Calculated properties

* rhombohedral Sr<sub>3</sub>PdPt<sub>8</sub> [No. 166]: r2SCAN meta-GGA absorption of a small sphere in water (400 to 700 nm) 18 μm²/μm³, absorption of a small sphere in water (700 to 1350 nm) 4.0 μm²/μm³
* cubic VCrMn<sub>2</sub> [No. 225]: r2SCAN meta-GGA absorption of a small sphere in water (400 to 700 nm) 12 μm²/μm³, absorption of a small sphere in water (700 to 1350 nm) 6.4 μm²/μm³